Calculated properties

When the point defect W_Nb in NbGaF6 (P312) (site fraction 1/6) is calculated with DFT-PBEsol, the net spin magnetisation per cell is 1 Bohr magnetons.